Simulation summary

With DFT (PBEsol), we obtain for SrMoS4 [I41/a] (remark: without LO-TO splitting) a highest-frequency Γ mode without LO–TO splitting of 489 cm-1.